DFT results

We ran DFT-PBEsol on InAlPAs (space group Pmm2) and found that its lattice constant a is 4.064 Å, its b-axis length is 4.090 Å and its unit cell dimension c is 5.771 Å.
When lanthanum yttrium scandium oxide (LaYSc2O6) (space group Pmn21, orthorhombic) is calculated with TPSS (remark: doubtful: it includes the strain energy of another functional's geometry), the ΔEf is -3.61 eV/atom.